First-principles data

crystal, space group, system, theory, result
Ti3GaC, C2/m, -, OFR2, DOS near EF (about ±0.2 eV) 0.739 states/eV per atom
In₄Ba₉, "I4/m, #87", "(101) surface, 16.2 Å film", HSE06, DOS near EF (about ±0.2 eV) 0.885 states/eV per atom
MoFe₂, "P6₃/mmc, #194", "(101̄0) surface, 12.0 Å film", PBEsol, DOS near EF (about ±0.2 eV) 1.317 states/eV per atom; spin polarization near the Fermi level 1.24 %; maximum local spin moment 2.491 μB
Pd5Sn, Cmme, "(110) surface, 4.5 Å film", r2SCAN, DOS near EF (about ±0.2 eV) 0.907 states/eV per atom
Ti2Ge, P-62m, -, r²SCAN+SOC, DOS near EF (about ±0.2 eV) 0.562 states/eV per atom
Zr4WZn3, P4/mmm, "(110) surface, 9.5 Å film", HSE06, DOS near EF (about ±0.2 eV) 0.652 states/eV per atom
Sr2PdAg, P21/m, "(010) surface, 6.9 Å film", TASK, DOS near EF (about ±0.2 eV) 0.544 states/eV per atom
Sn₄CuAuCo₂, "P3̄m1, #164", "(112̄0) surface, 10.1 Å film", PBEsol, DOS near EF (about ±0.2 eV) 0.705 states/eV per atom